First-principles data

formula  symmetry  expt.  functional  theoretical electronic band gap [eV]
post-perovskite iron sesquioxide  Cmcm  Fe2O3 (hematite, R-3c): band gap 2.2 eV (direct)  DFT-PBEsol  0.00
SbPSe  P4/nmm  -  rev-vdW-DF2  0.00